Simulation summary

- Nb2Si3C5 in P3m1: BEEF-vdW DOS near EF (about ±0.4 eV) 0.359 states/eV per atom
- BaMg2InGa in I4mm: HSE06 DOS near EF (about ±0.4 eV) 0.431 states/eV per atom
- Sr2AuGe3 in Fmmm, Pb substituting for Ge (site 2 of 2), 1 in 12: PBEsol DOS near EF (about ±0.4 eV) 0.289 states/eV per atom
- Ta3CrAl2C2 in P3m1, neutral Al-on-Ta antisite (site 3 of 3), 32-atom cell: PBEsol DOS near EF (about ±0.4 eV) 0.448 states/eV per atom